According to DFT (PBEsol), Mg(Sn) (site 2 of 4) in ordered Sn0.3125Ge0.0625Si0.625 (P2) (1/10 substitution) has a substitutional energy of 1.1 eV.
According to DFT (PBE), Zn(In) (next to 3 As and 1 Sb) in CuPt-ordered InAs0.5Sb0.5 (R3m) (1/14 substitution) (remark: doubtful: it includes the strain energy of another functional's geometry) has a substitutional energy of 0.5 eV.
According to DFT (PBE), Zr(Nb) (site 4 of 4) in Nb6AsP5 (C2) (1/30 substitution) has a substitutional energy of -0.3 eV.
According to MACE-MPA-0 (machine-learned potential), Mg(Ti) (site 2 of 2) in ordered Hf0.25Ti0.75Si2 (C222) (1/6 substitution) has a substitutional energy of 2.5 eV.
At the DFT-LDA level, In(Li) in hexagonal antiperovskite LiBa3N (1/6 substitution) (remark: doubtful: it includes the strain energy of another functional's geometry) shows a substitutional energy of -1.0 eV.
According to DFT-LDA, Ga(Zn) in VZn3 (Pm-3m) (1/24 substitution) has a substitutional energy of -0.6 eV.
At the DFT (PBEsol) level, Sr(La) in LaAlTe3 (I-4m2) (1/5 substitution) shows a substitutional energy of 0.7 eV.
At the RPBE level, C(N) in AlIn3NSb3 (R3m) (at a (0001) biaxial strain of +1.2% (ordered structure's axes), site fraction 1/4) (remark: doubtful: it includes the strain energy of another functional's geometry) shows a substitutional energy of 1.6 eV.